First-principles data

## B19 WIr
r2SCAN results
shear modulus: 197 GPa
Young's modulus: 499 GPa

## ordered CuIn0.5Al0.5Te2 in I-4, tetragonal, Co(Al)
r2SCAN+rVV10, against HSE06's band edges results
defect's donor level, below the conduction-band bottom: 1.52 eV
defect's acceptor level, above the valence-band top: 0.15 eV
defect's deepest level, from the nearer band edge: 0.15 eV

## Zn3BeS4 in R3m, rhombohedral
r2SCAN+rVV10 results
density: 3.82 g/cm³
energy above competing phases: 36 meV/atom
cohesive energy: 3.66 eV/atom

## ScTaN2 in P63/mmc, (0001) surface
r2SCAN results
work function: 3.47 eV

## LiCu2Sn(11-20) surface in P63/mmc, hexagonal
RPBE results
adsorption energy of O by RPBE: -0.15 eV
adsorption energy of CO by RPBE: -0.53 eV
adsorption energy of O less that of CO by RPBE: 0.37 eV

## Li5Sn2Bi in P-3m1, trigonal
r2SCAN+rVV10 results
net magnetic moment: 0.00 μB/atom

## Bi4Sb2S9 in C2/c, monoclinic
r2SCAN+rVV10 results
formation energy: -0.33 eV/atom

## BiScO4 in P2/c
HSEsol results
net magnetic moment: 0.00 μB/atom

## Sm2Ga2Se(01-15) surface in R-3m, rhombohedral
RPBE results
adsorption energy of C by RPBE: 3.04 eV

## 6H-BaTcO3, neutral Vac(O), oxygen-rich environment
r2SCAN results
formation energy: 4.21 eV

## MgBeTe2 in I-42d, tetragonal
PBE0 results
net magnetic moment: 0.00 μB/atom

## ZnSnBiSb(10-14) surface in R3m, rhombohedral
RPBE results
surface energy: 0.27 J/m2

## pyrochlore Y2Hf2O7 in Fd-3m
r2SCAN results
density: 7.51 g/cm³
energy above competing phases: 33 meV/atom
cohesive energy: 7.56 eV/atom

## PuI3 in Cmcm, orthorhombic
r2SCAN+rVV10 results
density: 6.93 g/cm³
energy above competing phases: -125 meV/atom
cohesive energy: 3.44 eV/atom
observed: density 6.92 g/cm³

## La2RhAl4Si2 in I4/mmm
r2SCAN results
remark: the magnetic order is undecided
net magnetic moment: 0.08 μB/atom

## ScCuIn2 in I4/mmm, tetragonal
r2SCAN results
net magnetic moment: 0.00 μB/atom

## CaGeN2 in P212121
r2SCANh results
calculated least direct gap: 4.20 eV
density: 4.51 g/cm³

## LiDyO2 in P21/c, monoclinic
HSE06 results
remark: 4f levels left out
calculated band gap: 5.61 eV

## pyrochlore Gd2Ti2O7(110) surface
r2SCAN results
ionization energy: 5.92 eV

## orthorhombic ZnSiN2
HSE06+D3 results
calculated least direct gap: 5.35 eV
density: 5.02 g/cm³

## Y4In2O in P21/m, (010) surface
r2SCAN+rVV10 results
work function: 2.76 eV

## ordered Mg0.5Cd0.5Se in P-4m2, tetragonal
HSE06 results
calculated least direct gap: 2.49 eV
calculated band gap with spin-orbit coupling: 2.36 eV

## Ca2Pt8P in P-6m2, (0001) surface
the study of adsorption in HSE06+D4 (starting from r2SCAN's structures) results
adsorption energy of O by HSE06+D4: -0.16 eV
adsorption energy of OH by HSE06+D4: -0.31 eV
adsorption energy of O less that of OH by HSE06+D4: 0.14 eV

## NaGe26Te27 in Fm-3m, cubic
HSEsol results
calculated band gap: 0.00 eV